When TiGeO4 (Cmmm, no. 65) is calculated with r2SCAN meta-GGA, the electron effective mass along the c axis is 0.49 m_e, the me* along a is 0.81 m_e and the electron effective mass me* along the b direction is 0.99 m_e. When Ca6PtAu (Amm2) is calculated with r2SCAN meta-GGA, the DOS at the Fermi level (SOC included) is 0.69 per eV per atom. We ran r2SCAN meta-GGA on V3CrAl2C2 (P3m1, no. 156) and found that its magnetization M is 0.0 μB per atom. When Hf6C2ON3 (C2/m, no. 12) is calculated with r2SCAN meta-GGA, the D(EF) is 0.21 per eV per atom. We ran r2SCAN meta-GGA on Sr2Pd2Al3 (C2/m) and found that its elastic constant C44 is 58.6 GPa, its elastic constant C55 is 30.2 GPa, its elastic constant C66 is 24.9 GPa, its elastic constant C15 is -10.9 GPa, its elastic constant C25 is -0.8 GPa and its elastic constant C35 is 26.0 GPa. When V3CrMn (Cmcm) is calculated with r2SCAN meta-GGA, the V 3d PDOS per atom integrated over occupied states is 3.9, the V 3d-band center vs. EF (occupied states) is -1.66 eV, the Cr 3d PDOS per atom integrated over occupied states is 5.3, the Cr 3d-band center vs. EF (occupied states) is -1.70 eV, the Mn 3d PDOS per atom integrated over occupied states is 5.9 and the Mn 3d-band center vs. EF (occupied states) is -2.02 eV. When CaNTe (P21/c, no. 14) is calculated with r2SCAN+rVV10, the heat of formation is -1.2 eV atom⁻¹. When Y2Ag2Al3 (C2/m) is calculated with r2SCAN meta-GGA, the CIELAB lightness L* is 77, the a* value is 2, the CIELAB b* is 2 and the C* value in CIELAB color space is 3.